DFT results

nitrided SiO2 on Si0.75Ge0.25(110) strained to Si, model's 2 Si atoms bonded to two Si, one Ge and one O in the Si0.75Ge0.25 in a stack / PBEsol on HSE06 geometries (remark: atoms' shifts narrowly missed their lab check; one small model of the interface; the frozen core made Si's shifts 12% too large in test molecules) / avg. initial-state Si 2p CLS vs. mean BE in the Si0.75Ge0.25 interior 0.11 eV / minimum initial-state ΔBE(Si 2p) vs. mean line in the Si0.75Ge0.25 interior 0.09 eV / highest initial-state Si 2p core-level shift with respect to the mean in the Si0.75Ge0.25 interior 0.12 eV